First-principles data

| Crystal | Symmetry | Case | Functional | Remark | Result |
|---|---|---|---|---|---|
| Y₃NiSb₃ | P3m1, trigonal | elements: metals | r2SCAN | another defect is cheaper | energy of the cheapest swap of two unlike atoms 6.30 eV |
| ordered GeTe₀.₅Se₀.₅ | P2/m, monoclinic | - | the study of doping limits (r²SCAN+rVV10, against HSE06's band edges) | - | n-type doping limit below the conduction-band bottom 0.12 eV; p-type doping limit above the valence-band top -1.25 eV |
| Cs₂GeSe₃ | C2/m, monoclinic | - | HSE06 | - | calculated band gap 2.67 eV |
| CaScHf₂N₄ | P6₃/mmc, hexagonal | - | r2SCAN | - | magnetic moment 0.00 μB per atom |